[DFT (PBEsol)] Mg2 S4 Se1 Zn3 [Imm2]: energy of formation = -1.0 eV per atom
[SevenNet-l3i5+D3(BJ) (machine-learned potential)] Br2 Cl4 Cs1 Li1 Te1 [C2]: energy of formation = -1.3 eV per atom
[AM05] Au1 Ba8 Cu5 Zn2 [Fmm2] (remark: doubtful: it includes the strain energy of another functional's geometry): energy of formation = 0.0 eV per atom
[r2SCAN meta-GGA] SrIrIn2Ga2 [Pmma]: energy of formation = -0.6 eV per atom
[SevenNet-0+D3(BJ) (machine-learned potential)] Bi2 La1 O9 Sc3 [Cm]: energy of formation = -2.8 eV per atom
[MACE-MPA-0 (machine-learned potential)] Ni2 Se3 Te1 [C2/m] (remark: doubtful: it includes the strain energy of another functional's geometry): energy of formation = -0.3 eV per atom
[HSE06 hybrid DFT] Fe1 Hf3 Rh2 [P4/mmm] (remark: doubtful: it includes the strain energy of another functional's geometry): energy of formation = -0.7 eV per atom
[r2SCAN+D3(BJ)] Ag1 Ge1 S2 Se1 [C2/m], two-dimensional (2D) nanosheet, 1 monolayer: energy of formation = -0.2 eV per atom
[MACE-MPA-0 (machine-learned potential)] As3 Bi2 P1 Sb2 [Cm]: energy of formation = 0.0 eV per atom
[rVV10] Cl3 V1 [C2/m], two-dimensional (2D) nanosheet, 1 monolayer: energy of formation = -1.4 eV per atom
[DFT (PBEsol)] Ca1 Ir1 Mg2 [Cmcm]: energy of formation = -0.3 eV per atom
[PET-OMAD-S (machine-learned potential)] Zr2Pt2GaBi [I-42d]: energy of formation = -0.9 eV per atom
[r2SCAN meta-GGA] Cd4 S5 Te3 Zn4 [Cm] (remark: doubtful: it includes the strain energy of another functional's geometry): energy of formation = -0.7 eV per atom
[PET-MAD-S 1.6 (machine-learned potential)] Ge1 Sb1 Te3 [R3m], two-dimensional (2D) nanosheet, 1 monolayer (remark: doubtful: it includes the strain energy of another functional's geometry): energy of formation = 0.0 eV per atom
[r2SCAN+rVV10] Ni1 Pd3 S8 [R-3m] (remark: doubtful: it includes the strain energy of another functional's geometry): energy of formation = -0.3 eV per atom
[rev-vdW-DF2] Mo1 Ta3 [P21/m] (remark: doubtful: it includes the strain energy of another functional's geometry): energy of formation = -0.1 eV per atom